Calculated properties

## Ta2NbWS8 (P2/m)
r²SCAN results
D(E) averaged from about 0.4 eV below to about 0.4 eV above EF: 0.534 states/eV per atom

## titanium(III) phosphide (P6_3/mmc)
PBEsol results
D(E) averaged from about 0.4 eV below to about 0.4 eV above EF: 0.843 states/eV per atom
DOS spin polarization near EF: 3.04 %
maximum local spin moment: 0.126 Bohr magnetons

## Mn2Ni3Zn (P4/mmm)
PBEsol results
remark: doubtful
D(E) averaged from about 0.4 eV below to about 0.4 eV above EF: 0.697 states/eV per atom
DOS spin polarization near EF: -25.24 %

## W2Mo2Se3Te5 (Pm)
r²SCAN+D3(BJ) results
D(E) averaged from about 0.4 eV below to about 0.4 eV above EF: 0.247 states/eV per atom

## CdO (Fm-3m)
PBE+D3(BJ) results
D(E) averaged from about 0.4 eV below to about 0.4 eV above EF: 0.046 states/eV per atom

## δ-MoN (P63mc), +2% biaxial strain in the (0001) plane, other dimensions held
PBE results
remark: doubtful: the average over energy may be far from the value at the Fermi level itself, and can even change the other way
D(E) averaged from about 0.4 eV below to about 0.4 eV above EF: 0.404 states/eV per atom

## Mn2FeCo9 (P4/mmm)
PBE results
D(E) averaged from about 0.4 eV below to about 0.4 eV above EF: 1.429 states/eV per atom
DOS spin polarization near EF: -27.17 %
maximum local spin moment: 2.657 Bohr magnetons

## Ru4IrCu3Al6 (Amm2), (001) in-plane biaxial strain of +1%
PBEsol results
D(E) averaged from about 0.4 eV below to about 0.4 eV above EF: 0.511 states/eV per atom
total energy per atom referenced to zero strain: 2.953 meV atom⁻¹
mean in-plane stress (negative in compression): 3.551 GPa

## ScBSb2 (Amm2)
r²SCAN results
D(E) averaged from about 0.4 eV below to about 0.4 eV above EF: 0.458 states/eV per atom

## HfNb2C3 (C2/m)
LDA (VWN) results
D(E) averaged from about 0.4 eV below to about 0.4 eV above EF: 0.321 states/eV per atom

## Zr2CN (Fd-3m)
LDA results
D(E) averaged from about 0.4 eV below to about 0.4 eV above EF: 0.259 states/eV per atom

## NbBi2O6 (Pbca)
r²SCAN+D3(BJ)-ATM+SOC results
D(E) averaged from about 0.4 eV below to about 0.4 eV above EF: 0.421 states/eV per atom

## B2 PdMn (Pm-3m)
LDA results
D(E) averaged from about 0.4 eV below to about 0.4 eV above EF: 0.625 states/eV per atom
maximum local spin moment: 3.749 Bohr magnetons
lab value: PdMn (P4/mmm): ordered moment = 4.4 μB (for Mn, neutron diffraction)

## Nb3AsP2 (Cm), (001) in-plane biaxial strain of +1.5%
PBE results
D(E) averaged from about 0.4 eV below to about 0.4 eV above EF: 0.298 states/eV per atom
total energy per atom referenced to zero strain: 6.542 meV atom⁻¹
mean in-plane stress (negative in compression): 4.350 GPa

## Y2Zn17 (R-3m)
PBE+D2 results
D(E) averaged from about 0.4 eV below to about 0.4 eV above EF: 0.231 states/eV per atom

## TaNb2C3 (C2/m), C2/m atomic arrangement with 50% mixed pairs
r²SCAN results
D(E) averaged from about 0.4 eV below to about 0.4 eV above EF: 0.396 states/eV per atom
energy difference ΔE with respect to the C2/m arrangement having 44% dissimilar-atom pairs: -0.325 meV atom⁻¹

## Cu4HfSnO8 (P2/m), on the lattice of Cd4HfSnO8
PBE results
D(E) averaged from about 0.4 eV below to about 0.4 eV above EF: 0.750 states/eV per atom
DOS spin polarization near EF: -6.19 %
maximum local spin moment: 0.257 Bohr magnetons

## Hf8C3N3 (C2/m)
AM05 results
D(E) averaged from about 0.4 eV below to about 0.4 eV above EF: 0.439 states/eV per atom

## NbVN2 (Imm2)
PBEsol results
D(E) averaged from about 0.4 eV below to about 0.4 eV above EF: 0.184 states/eV per atom
energy relative to the ordered Pmm2 structure: -16.79 meV atom⁻¹

## Au2O3Br (R-3m), lattice parameters set to Au2O3Cl values
PBEsol results
remark: doubtful
D(E) averaged from about 0.4 eV below to about 0.4 eV above EF: 0.788 states/eV per atom

## ReMo3Se8 (Imm2)
PBEsol results
D(E) averaged from about 0.4 eV below to about 0.4 eV above EF: 0.249 states/eV per atom

## V2TaNbO8 (Immm), no spin
PBE results
remark: doubtful
D(E) averaged from about 0.4 eV below to about 0.4 eV above EF: 0.854 states/eV per atom

## W2MoReS8 (P-6m2), external pressure of 2 GPa
GFN1-xTB (tight binding) results
remark: doubtful: it relaxed to a cell whose proportions differ from the given one's by over 8%
D(E) averaged from about 0.4 eV below to about 0.4 eV above EF: 0.247 states/eV per atom

## ZrSiCSn (P3m1)
LDA results
D(E) averaged from about 0.4 eV below to about 0.4 eV above EF: 0.452 states/eV per atom